## Fe₆InSn (space group P6̄m2), (112̄0) facet
DFT-r2SCAN results
E_surf: 1.48 J/m^2

## CoSnO₃ (space group P6₃mc)
r2SCAN+U results
density: 6.39 g/cm^3

## NbP (space group I4₁md)
the RPA on formation and cohesion (on r2SCAN's orbitals) results
E_coh (RPA): 6.23 eV per atom
ΔE_f^RPA: -1.08 eV per atom

## Sc₂GaTiO₅ (space group P1̄)
r2SCAN+U results
density: 4.36 g/cm^3
energy above the lowest-energy combination of other phases: 109 meV atom⁻¹
density of states at the Fermi level: 0.03 per eV per atom

## YIn₄N₅ (space group P6₃mc)
DFT-r2SCAN results
magnetization M: 0.00 μB/atom

## BaIn₂Ge₆As₂ (space group P3̄m1)
DFT-r2SCAN results
rigidity modulus: 41 GPa
tensile modulus: 99 GPa

## Ca₂RuSbO₇ (space group Imma)
DFT-r2SCAN results
magnetization M: 0.00 μB/atom

## GeSb₄Se₄ (space group R3̄m)
r2SCAN+D4 results
volume: 28.3 Å³ per atom

## Nb6BiSb (space group Pm-3), (221) surface
DFT-r2SCAN results
E_surf: 1.97 J/m^2

## Ca₂Fe₂(CO₃)₅ (space group P1)
DFT-r2SCAN results
maximum atomic magnetic moment μ_max: 3.85 μ_B
J_s: 0.00 T
energy gain of the FM state over the most stable alternative spin configuration: -24 meV per magnetic atom

## LiBe4N3 (space group P21)
DFT-r2SCAN results
B_0: 156 GPa

## Sr₃VSb₃ (space group C2/m)
DFT-HSE06 results
formation energy per atom: -0.93 eV per atom

## SnW2Se6 (space group P-1)
r2SCAN+rVV10 results
magnetization M: 0.00 μB/atom

## CaCu3O4 (space group P4/mmm)
r2SCAN+U+rVV10 results
volume: 11.8 Å³ per atom

## SrLaMnSbO₆ (space group Pc), (113̄) facet
r2SCAN+U results
E_surf: 1.25 J/m^2

## TcO₃ (space group Pm3̄m)
DFT-r2SCAN results
volume: 13.0 Å³ per atom

## Y₄As₂Se₃ (space group C2)
r2SCAN+rVV10 results
volume: 26.7 Å³ per atom

## Hf₂Sn₄Nb₂O₁₃ (space group P1)
DFT-r2SCAN results
B_0: 97 GPa

## ordered Zr₀.₂₅Ti₀.₇₅Mn₂ (space group P3m1), (101̄3) facet, no spin
DFT-PBEsol results
E_surf: 3.07 J/m^2

## Te₂Se₂O₃ (space group C2)
r2SCAN+rVV10 results
formation energy per atom: -0.60 eV per atom

## Zn₄P₂S (space group P4₂/nmc)
r2SCAN+rVV10 results
formation energy per atom: -0.43 eV per atom

## Ti₂MoCr (space group Cmmm)
DFT-r2SCAN results
maximum atomic magnetic moment μ_max: 3.01 μ_B
J_s: 0.00 T
magnitude of the spin polarization at the Fermi level: 0.00 %
energy gain of the FM state over the most stable alternative spin configuration: -334 meV per magnetic atom

## MgBeO2 (space group P63mc)
DFT-r2SCAN results
formation energy per atom: -2.71 eV per atom

## Co₄Rh₅Pt (space group P3̄m1)
DFT-r2SCAN results
remark: the magnetic order is undecided
magnetization M: 0.84 μB/atom

## Sr3Fe2B4C4AsP (space group Aea2)
DFT-r2SCAN results
volume: 14.1 Å³ per atom

## ZnGa3ON3 (space group P1)
r2SCAN+rVV10 results
formation energy per atom: -0.92 eV per atom

## Mn₂CuAl₃ (space group C2/m)
DFT-r2SCAN results
maximum atomic magnetic moment μ_max: 3.13 μ_B
J_s: 0.00 T
magnitude of the spin polarization at the Fermi level: 0.00 %
energy gain of the FM state over the most stable alternative spin configuration: -117 meV per magnetic atom

## Al₂TiS₄ (space group Pnma)
r2SCAN+rVV10 results
theoretical min. direct gap: 0.61 eV

## Sc₂ZrFe (space group Cmcm)
DFT-PBEsol results
rigidity modulus: 30 GPa
tensile modulus: 79 GPa

## HfMoO₅ (space group Pbcm)
r2SCAN+rVV10 results
formation energy per atom: -2.75 eV per atom

## Mg3Mo2O6 (space group C2/c)
r2SCAN+U results
rigidity modulus: 96 GPa
tensile modulus: 236 GPa

## Al2RhO5 (space group P21/c)
DFT-r2SCAN results
theoretical electronic band gap: 0.00 eV